Calculated properties

Q: What does r²SCAN give for Ta3BeB5 [P-62m, hexagonal]?
A: The magnetic moment is 0.00 μB/atom.

Task: estimate the r²SCAN result for BaAgSb [P63/mmc, hexagonal].
Answer: magnetic moment 0.00 μB/atom